As measured, ZnO (F-43m) has a band gap of 3.27 eV (zinc blende). With GGA-PBE, we obtain for ZnO [F-43m] a calculated lowest direct bandgap of 0.631 eV. With GFN1-xTB (tight binding), we obtain for GeSi3C3Sn [P3m1] ((0001) biaxial strain, ε∥ = +3%, ε⊥ = 0) a strain energy of 22.81 meV per atom and a mean biaxial stress (tension positive) of 8.280 GPa. Calculations on SnSiC2 [P63mc] (P3m1 order with 50% unlike pairs) with SevenNet-l3i5 (machine-learned potential) yield an energy measured from that of the P3m1 ordering with an unlike-pair fraction of 25% of 13.90 meV per atom. Calculations on W2HfSnS8 [C2/m] with GGA-PBEsol yield a cell volume per atom of 20.8 Å³/atom.